Computed values

Within LDA, neutral Ti on the Mo site (Ti_Mo) in cubic Cu1 Mo1 Ti1 Zr1 (F-43m) (32-atom cell, from the pure elements) (remark: doubtful: it includes the strain energy of another functional's geometry) is found to have a formation energy of 0.36 eV.

A neutral Nb vacancy (site 1 of 2) in HfNb2TiO8 (Pm) (24-atom cell, from the pure elements) was studied in MACE-MPA-0 (machine-learned potential) (remark: doubtful: it relaxed to a cell whose proportions differ from the given one's by over 8%), where its formation energy equals 5.07 eV.